formula & case & method & remark & total energy relative to the AbbA BccB-stacked bilayer [meV per unit cell] & interlayer distance between facing atomic planes [Å] \\
\hline
a parallel bilayer of GaSe-type AlSe on GaSe midway between AbbA BccB and AbbA CaaC stacking & sites lettered from the bottom, anions in capitals, strained to a common lattice & rev-vdW-DF2 & not checked against measurements; sensitive to the choice of valence shells & 13.57 & 3.362 \\